DFT results

Compound  Symmetry  Case  Theory  Remark  Result
Sr3Ga3Ge2TaO14  P321  Al substituting for Ge, 1 in 4  TM  doubtful: it includes the strain energy of another functional's geometry  energy of substitution -0.45 eV
(11-20) Li2Ba2SbBi surface  P-6m2, no. 187  t_film = 12.3 Å  DFT (LDA)  -  theoretical smallest valence-to-conduction band gap at the same k-point 0.436 eV
ordered TiMo0.5W0.5Ag3Al3  Fmmm, no. 69  -  EAM (force field)  -  transverse acoustic velocity vT in polycrystalline form 1.905 km/s; Debye temperature ΘD from the average sound velocity 247.9 K
GaAl5  P-6m2  (11-20) surface, 4.3 Å film  optB88-vdW  -  WF 4.06 eV